First-principles data

Compound	Space group	System	Functional	Remark	Result	experiment
CaYO₄	No. 8	(010) facet, 5.6 Å slab	SOGGA	-	work function φ 4.8 eV	-
Li₃MnPt₄Sn₄	No. 215	-	SevenNet-l3i5 (machine-learned potential)	not the ground state	V/N 20 Å³/atom	-
NpSbSe	No. 129	neutral V_{Sb}, 24 atoms per supercell, pure elements as reference	SevenNet-0 (machine-learned potential)	-	formation energy E_f 0.5 eV	-
Zn₂SnSiO₆	No. 5	Pb_{Sn}, 1 out of 4	r²SCAN	-	a-axis lattice constant 10.13 angstrom; b-axis length 9.789 angstrom; lattice parameter c 5.575 angstrom; average distance from the impurity site to the 4 nearest atoms 2.072 angstrom; relative change in mean atomic volume 0.747 %	-
BiGaO3	Pmc21	-	HSE	-	V/N 13 Å³/atom	-
RbKCdO₂	No. 107	(100) facet, 8.0 Å slab	DFT-LDA	doubtful: it includes the strain energy of another functional's geometry	surface energy σ 0.4 J m⁻²	-
TiMoN	No. 109	(110) facet, 5.9 Å slab	r²SCAN	-	work function φ 3.5 eV	-
Mn3Fe2Co2	R-3m	(11-20) surface, 3.6 Å film	HSE	-	calculated band gap 0.0 eV	-
VWMo₂Si₈	No. 35	(010) facet, 7.8 Å slab	HSE	-	calculated band gap 0.0 eV	-
stannite Cu₂CdSiTe₄	-	Se_{Cu}, 1 out of 8	HSE	-	calculated E_gap (HOMO-LUMO) 0.546 eV; total spin moment m_s of the cell 1 μ_B; maximum local spin moment 0.298 μ_B	-
BaSi2	P4332	-	HSE12	-	calculated maximum gap around the Fermi energy 0.517 eV; calculated E_gap (HOMO-LUMO) 0.517 eV	BaSi2 (orthorhombic, BaSi2 type, Pnma): band gap 1.3 eV (300 K, indirect; one of two listed values)
MgCdHg₂Te₄	No. 111	Al_{Cd}, 1 out of 4	HSE	-	calculated maximum gap around the Fermi energy 0.980 eV; calculated E_gap (HOMO-LUMO) 0.000 eV	-
Pb₄SnS₅	No. 166	(112̄0) facet, 6.2 Å slab	GGA-PBEsol	-	electron affinity 3.9 eV	-
Ir3Si	I4/mcm	Al substituting for Ir (13-fold site), 1 in 24	BEEF-vdW	-	mean density of states in a window of roughly ±0.4 eV centred on E_F 0.584 states/eV per atom	-
ZrTi4Fe5	P4/mmm	neutral Zr vacancy, 40-atom cell, from the pure elements	MACE-MPA-0 (machine-learned potential)	-	formation energy E_f 2.8 eV	-
Sr₃La₃ScSe₈	No. 166	neutral V_{La}, periodic cell with 30 atoms	r²SCAN+D3(BJ)-ATM	-	mean density of states in a window of roughly ±0.4 eV centred on E_F 0.198 states/eV per atom	-
Mn₃AuN	No. 221	C_{N}, 1 out of 8	MACE-MPA-0 (machine-learned potential)	not the ground state	energy of substitution 0.8 eV	-
Ba₂PdCuN	No. 123	-	r²SCAN	-	a-axis lattice constant 5.658 angstrom; lattice parameter c 3.680 angstrom	-
YbZn₁₁	No. 141	neutral Yb_{Zn} (site 1 of 3), periodic cell with 24 atoms	HSE	-	mean density of states in a window of roughly ±0.4 eV centred on E_F 0.177 states/eV per atom	-
Cd₄Se₃Te	No. 156	neutral Cdᵢ, periodic cell with 48 atoms	DD-PBE0	-	calculated maximum gap around the Fermi energy 0.464 eV; calculated E_gap (HOMO-LUMO) 0.410 eV	-
MgZn₃O₄	No. 139	(100) facet, 8.5 Å slab	PBEsol+D3(BJ)	-	ionization potential 4.7 eV	-
AlB2-type VB₂	-	Li_{V}, 1 out of 8	BEEF-vdW	doubtful: it includes the strain energy of another functional's geometry	energy of substitution 1.2 eV	-
La₄Sb₃O₄	No. 5	neutral V_{O} (site 2 of 3), 33 atoms per supercell, pure elements as reference	MACE-MPA-0 (machine-learned potential)	-	formation energy E_f 5.7 eV	-
Cd2SnO4	Pbam	Pb substituting for Cd, 1 in 8	DFT-LDA	-	calculated maximum gap around the Fermi energy 0.862 eV; calculated E_gap (HOMO-LUMO) 0.862 eV	-